| Formula | Space group | System | Theory | Near-Fermi-level density of states (DOS, window half-width ≈ 0.2 eV) [states/eV per atom] |
|---|---|---|---|---|
| tetragonal SrNb<sub>2</sub>Cu<sub>2</sub> | I4/mmm | in the SrNb<sub>2</sub>Ir<sub>2</sub> lattice | HISS | 1.227 |